Computed values

cubic ScMnRhPt [F-43m]; HSE06 hybrid DFT; bulk modulus B0 155 GPa